First-principles data

formula	symmetry	experimental value	method	formation energy [eV/atom]
KCN	Cc	KCN (Fm-3m): formation enthalpy -0.39 eV/atom (298 K)	r²SCAN	-0.38